Computed values

| compound | space group | functional | enthalpy of formation [eV atom⁻¹] | experiment |
|---|---|---|---|---|
| BiPdScSe3 | P21/m | r2SCAN+rVV10 | -0.97 | - |
| SiS2 | I212121 | r²SCAN | -0.70 | SiS2 (Ibam): formation enthalpy = -250.6 kJ/mol (298 K) |
| cubic Mg₂CuAg | #225 | r²SCAN | -0.12 | - |
| monoclinic C₆H₆O₄ | #11 | r2SCAN+rVV10 | -0.32 | - |
| monoclinic Y₂Ta₄Zn₃N₃ | #15 | r²SCAN | -0.86 | - |
| tetragonal europium oxyfluoride | #129 | r²SCAN | -3.62 | - |
| orthorhombic Ba₂GeSi | #38 | r²SCAN | -0.62 | - |
| monoclinic K₂ThS₃ | #12 | r2SCAN+rVV10 | -1.99 | - |
| TiTaSi | P-62m | r²SCAN | -0.66 | - |
| RbEuF3 | R-3c | r²SCAN | -3.55 | - |
| monoclinic RaYBr₅ | #15 | r2SCAN+rVV10 | -2.29 | - |
| trigonal CaNiIO₆ | #149 | r²SCAN | -1.31 | - |